First-principles data

Calculations on the neutral sulfur vacancy in In4Se3S (No. 6) (32-atom cell, from the pure elements) with LDA yield a formation energy of 2.56 eV.

Calculations on Pt substituting for Ti (site 1 of 2) in Ti2Si2MoC5 (P3m1) (1 in 8) with rMS-RPBEl (remark: doubtful: it includes the strain energy of another functional's geometry) yield a substitution energy of 2.10 eV.

Calculations on Al substituting for Sn in AgBiSnS4 (Imma) (1 in 4) with r2SCAN+rVV10 yield a calculated widest gap near the Fermi level of 0.386 eV and a calculated gap between filled and empty levels of 0.000 eV.

With MACE-MPA-0+D3(BJ) (machine-learned potential), we obtain for the neutral antimony vacancy (site 1 of 6) in In5Ga2AsSb6 (No. 1) (28-atom cell, from the pure elements) a formation energy of 1.70 eV.

Calculations on the neutral niobium vacancy (site 5 of 5) in TaNb7AsP7 (No. 3) (32-atom cell) with PBEsol yield a density of states within about 0.4 eV of the Fermi level of 0.424 states/eV per atom.

Calculations on Ga substituting for Si in HfPtSi (Pnma) (1 in 8) with LDA (remark: doubtful: it includes the strain energy of another functional's geometry) yield a substitution energy of 0.80 eV.

With r2SCAN, we obtain for Zr substituting for Hf in Mg2HfSnO6 (R3) (1 in 4) a lattice constant a of 5.252 Å, a lattice constant c of 14.15 Å, a mean distance from the doped site to its 6 nearest neighbours of 2.109 Å and a change in volume per atom of 0.180 %.

Calculations on a (110)-oriented Ti4IrAu surface (No. 123) (6.4 Å film) with HSE06 yield a work function of 4.00 eV.

Calculations on a neutral nickel-on-aluminum antisite (site 4 of 6) in Ti4NiAgAl6 (No. 44) (24-atom cell, from the pure elements) with HSE06 (remark: doubtful: it includes the strain energy of another functional's geometry) yield a formation energy of 0.55 eV.

With HSE06, we obtain for a zinc substitutional on calcium in orthorhombic CaF2 (1 in 8) a calculated widest gap near the Fermi level of 8.502 eV and a calculated gap between filled and empty levels of 8.502 eV. Measurements on undoped CaF2 (Fm-3m) find a band gap of 12.5 eV.

With r2SCAN+D3(BJ), we obtain for a bromine substitutional on sulfur (site 5 of 5) in Sn4S5SeTe2 (No. 6) (1 in 10) a lattice constant a of 6.616 Å, a lattice constant b of 3.826 Å, a lattice constant c of 12.46 Å, a mean distance from the doped site to its 3 nearest neighbours of 2.914 Å and a change in volume per atom of 2.472 %.

With r2SCAN, we obtain for the (11-20) surface of Hf3TiP4 (P3m1) (3.6 Å film) a density of states within about 0.2 eV of the Fermi level of 0.428 states/eV per atom.